{"formula": "orthorhombic Mg2Ca2SiGe", "sg": "Pmc21, orthorhombic", "xc": "r2SCAN", "elastic Debye temperature θ_D [K]": 456.8}
{"formula": "orthorhombic AuRb3I2", "sg": "Immm, orthorhombic", "xc": "r2SCAN", "volume per atom [Å^3/atom]": 48.1}